Computed values

- Ag2CuPO4 (No. 1): DFT-r2SCAN distance between the nearest phosphorus and oxygen atoms 1.54 Å, distance between the nearest copper and oxygen atoms 1.88 Å, distance between the nearest silver and oxygen atoms 2.31 Å
- Sr2TaVO6 (I4/m): r2SCAN+U distance between the nearest tantalum and oxygen atoms 1.98 Å, distance between the nearest vanadium and oxygen atoms 1.98 Å, distance between the nearest strontium and oxygen atoms 2.63 Å
- CaV2O6 (No. 12): DFT-r2SCAN distance between the nearest vanadium and oxygen atoms 1.62 Å, distance between the nearest calcium and oxygen atoms 2.33 Å
- BeSnN2 (No. 33): DFT-r2SCAN distance between the nearest beryllium and nitrogen atoms 1.76 Å, distance between the nearest tin and nitrogen atoms 2.04 Å
- Bi2Te3 (No. 160): r2SCAN+rVV10 distance between the nearest bismuth and tellurium atoms 3.05 Å
- Sm2(CN2)3 (No. 12): DFT-r2SCAN distance between the nearest carbon and nitrogen atoms 1.21 Å, distance between the nearest samarium and nitrogen atoms 2.40 Å
- Cu2MnSnTe4 (No. 121): r2SCAN+rVV10 distance between the nearest copper and tellurium atoms 2.57 Å, distance between the nearest manganese and tellurium atoms 2.72 Å, distance between the nearest tin and tellurium atoms 2.80 Å
- Mg6CdZnO8 (P4/mmm): DFT-r2SCAN distance between the nearest zinc and oxygen atoms 2.01 Å, distance between the nearest magnesium and oxygen atoms 2.09 Å, distance between the nearest cadmium and oxygen atoms 2.16 Å